DFT results

With hybrid DFT (HSE06), we obtain for La2ScAlO6 [#12] an average La-site bond length (5 nearest neighbors) of 2.486 Å.